Simulation summary

HSE predicts that the (110) surface of EuHg (Pm-3m) (5.4 Å film) has a work function φ of 2.85 eV. r²SCAN gives Hf5TaC6 (C2/m) a volume of 12.2 Å3/atom. r²SCAN+D3(BJ) predicts that the (111) face of Ti6Sn2O (Fm-3m) (14.3 Å film) has a DOS within ~0.2 eV of EF of 1.163 states/eV per atom. r²SCAN predicts that a neutral Co-on-S antisite (Co_S) (3-fold site) in Co4InS8 (F-43m) (26-atom cell, from the pure elements) has a defect formation enthalpy ΔHf of 2.35 eV. r²SCAN predicts that the (100) surface of SrScIn (P4/nmm) (12.3 Å film) has a mean nearest-neighbour (NN) spacing of 3.063 Å, a film thickness measured between the outermost atomic centers of 9.856 Å and a shortest nearest-neighbor distance of 2.855 Å. GGA-PBEsol gives NaHgSe (C2/m) (remark: doubtful: it relaxed to a cell whose proportions differ from the given one's by over 8%; without LO-TO splitting) a highest optical phonon frequency at Γ of 227 cm-1. HSE predicts that a neutral Ga-on-Al antisite (Ga_Al) (site 2 of 2) in ordered In0.125Ga0.25Al0.625N (P-4m2) (32-atom cell) has a calculated maximum bandgap in the neighbourhood of the Fermi energy of 3.722 eV and a calculated E_LUMO − E_HOMO of 3.722 eV. PET-MAD-S 1.6 (machine-learned potential) predicts that CaTi2Ir3 (P4/mmm) has a volume of 16.7 Å3/atom.